Calculated properties

When Bi2Ga4O9 (Pbam) is calculated with G₀W₀@r2SCAN, the calculated smallest vertical QP gap minus fundamental QP gap (G₀W₀ without e–h interaction) is 0.03 eV. When lead dissolved at low concentration in tetragonal Ga24Nb7Pb (P4/mmm, #123) is calculated with r2SCAN (remark: with the Pb on Ga), the dopant solution energy is 1.96 eV, the dopant solution energy at the solubility limit is 1.96 eV, the volume change per dopant atom is 11.2 Å^3 and the solute-vacancy binding energy is 0.66 eV. When Cu2ZnSnSe2S2 (C2) is calculated with the study of doping limits (r2SCAN, against HSE06's band edges), the n-type doping limit below the CBM is 0.307 eV and the p-type dopability limit above the valence band edge is 0.06 eV. When the (100) surface of HfZrIr (Fmmm) is calculated with r2SCAN, the WF is 3.40 eV. We ran r2SCAN on trigonal Al2BaSi2 (P-3m1, #164) and found that its D_calc is 3.39 g/cm3, its decomposition energy ΔE_d (compound minus competing phases) is 28 meV per atom, its E_coh per atom is 4.06 eV atom⁻¹ and its total density of states (TDOS) at E_F is 0.11 per eV per atom. When the orthorhombic GeLaSb (130) surface (Cmcm, #63) is calculated with r2SCAN, the WF is 3.66 eV. We ran HSE06 on LiBaB3S6 (Cc) and found that its calculated min. direct gap is 3.95 eV and its calculated energy gap including spin-orbit interaction is 3.83 eV. When the (100) surface of La11LuY12O24(O2)12 (Cm) is calculated with r2SCAN, the surface energy σ is 0.95 J/m².